Simulation summary

MACE-MPA-0 (machine-learned potential) gives V5Sn (space group Cmmm) a shear modulus (Hill average) of 59.08 GPa, a Young's modulus (Hill average) of 155.6 GPa, a highest zone-centre vibration of the computed cell of 272.8 cm⁻¹, a Poisson's ratio (Hill average) of 0.317, a longitudinal speed of sound in a polycrystal of 5.594 km/s and a transverse speed of sound in a polycrystal of 2.897 km/s. PET-OMat-S (machine-learned potential) gives V12Cr2FeRu (space group I4/mmm) a shear modulus (Hill average) of 52.25 GPa, a Young's modulus (Hill average) of 144.2 GPa, a highest zone-centre vibration of the computed cell of 307.1 cm⁻¹, a Poisson's ratio (Hill average) of 0.380, a longitudinal speed of sound in a polycrystal of 6.193 km/s and a transverse speed of sound in a polycrystal of 2.727 km/s. MACE-MPA-0 (machine-learned potential) predicts that Co2AgAl4 (space group R-3m) has a shear modulus (Hill average) of 44.03 GPa, a Young's modulus (Hill average) of 116.6 GPa, an elastic constant C11 of 161.8 GPa, an elastic constant C12 of 86.53 GPa, an elastic constant C13 of 61.39 GPa and an elastic constant C33 of 265.7 GPa. PET-OMat-S (machine-learned potential) predicts that Mg3CrN4 (space group Pmn21) has a shear modulus (Hill average) of 56.95 GPa, a Young's modulus (Hill average) of 148.1 GPa and a Poisson's ratio (Hill average) of 0.300. MACE-MPA-0 (machine-learned potential) gives Sr4Ni2AgAuAl8 (space group Cm) a shear modulus (Hill average) of 32.27 GPa, a Young's modulus (Hill average) of 80.37 GPa, a highest zone-centre vibration of the computed cell of 337.2 cm⁻¹, an energy of mixing from Sr2NiAuAl4 and Sr2NiAgAl4 in the Amm2 structure of 0.811 meV/atom, a Poisson's ratio (Hill average) of 0.245 and a longitudinal speed of sound in a polycrystal of 4.545 km/s. EAM (force field) predicts that Ni5Cu7 (space group P3m1) has a shear modulus (Hill average) of 62.51 GPa, a Young's modulus (Hill average) of 162.7 GPa, an elastic constant C11 of 246.3 GPa, an elastic constant C12 of 113.5 GPa, an elastic constant C13 of 67.26 GPa and an elastic constant C33 of 242.4 GPa. MACE-MPA-0 (machine-learned potential) gives Co2Pt3Cu7 (space group Cmmm) a shear modulus (Hill average) of 63.86 GPa, a Young's modulus (Hill average) of 170.2 GPa, a highest zone-centre vibration of the computed cell of 219.8 cm⁻¹, an energy of mixing from Co5Cu7 and Pt5Cu7 in the Cmmm structure of -19.96 meV/atom, a Poisson's ratio (Hill average) of 0.332 and a longitudinal speed of sound in a polycrystal of 4.546 km/s. MACE-MPA-0 (machine-learned potential) gives Ba2AlSnAs (space group P2_1/m) a shear modulus (Hill average) of 12.84 GPa, a Young's modulus (Hill average) of 32.74 GPa, a Poisson's ratio (Hill average) of 0.275, a longitudinal speed of sound in a polycrystal of 3.030 km/s, a transverse speed of sound in a polycrystal of 1.688 km/s and an elastic Debye temperature of 168.7 K. MACE-MPA-0 (machine-learned potential) predicts that Hf5CN4 (space group C2/m) has a shear modulus (Hill average) of 156.1 GPa, a Young's modulus (Hill average) of 394.7 GPa, a Poisson's ratio (Hill average) of 0.264, a longitudinal speed of sound in a polycrystal of 5.996 km/s, a transverse speed of sound in a polycrystal of 3.393 km/s and an elastic Debye temperature of 493.9 K. EAM (force field) gives TiPtAu7 (space group Imm2) a shear modulus (Hill average) of 26.29 GPa, a Young's modulus (Hill average) of 74.62 GPa, a highest zone-centre vibration of the computed cell of 191.8 cm⁻¹, an energy of mixing from TiPt8 and TiAu8 in the I4/mmm structure of 71.89 meV/atom, a Poisson's ratio (Hill average) of 0.419 and a longitudinal speed of sound in a polycrystal of 3.274 km/s. PBEsol predicts that Li2PdZnO4 (space group P2/m) has a shear modulus (Hill average) of 52.83 GPa, a Young's modulus (Hill average) of 138.0 GPa, a highest zone-centre vibration of the computed cell of 553.9 cm⁻¹, a Poisson's ratio (Hill average) of 0.306, a longitudinal speed of sound in a polycrystal of 5.822 km/s and a transverse speed of sound in a polycrystal of 3.080 km/s. SevenNet-0 (machine-learned potential) predicts that InAl2P2Sb (space group P3m1) has a shear modulus (Hill average) of 21.32 GPa, a Young's modulus (Hill average) of 57.25 GPa, an elastic constant C11 of 87.45 GPa, an elastic constant C12 of 40.38 GPa, an elastic constant C13 of 46.91 GPa and an elastic constant C33 of 106.5 GPa. PET-OMat-S (machine-learned potential) gives Nb4CoAg2 (space group Cmmm) a shear modulus (Hill average) of 58.42 GPa, a Young's modulus (Hill average) of 155.6 GPa, a highest zone-centre vibration of the computed cell of 306.1 cm⁻¹, an energy of mixing from Nb4Co3 and Nb4Ag3 in the P6/mmm structure of 59.86 meV/atom, a Poisson's ratio (Hill average) of 0.332 and a longitudinal speed of sound in a polycrystal of 5.065 km/s. PET-OMat-S (machine-learned potential) predicts that Al5As3Se3 (space group Pmm2) has a shear modulus (Hill average) of 27.01 GPa, a Young's modulus (Hill average) of 67.20 GPa, a Poisson's ratio (Hill average) of 0.244, a longitudinal speed of sound in a polycrystal of 4.687 km/s, a transverse speed of sound in a polycrystal of 2.727 km/s and an elastic Debye temperature of 308.9 K. PET-OMat-S (machine-learned potential) gives Y5CN4 (space group R-3m) a shear modulus (Hill average) of 99.32 GPa, a Young's modulus (Hill average) of 242.7 GPa, an elastic constant C11 of 273.6 GPa, an elastic constant C12 of 87.99 GPa, an elastic constant C13 of 74.32 GPa and an elastic constant C33 of 287.6 GPa. PBEsol predicts that SrCa2ZnO4 (space group Cmcm) has a shear modulus (Hill average) of 57.27 GPa, a Young's modulus (Hill average) of 145.5 GPa and a Poisson's ratio (Hill average) of 0.270.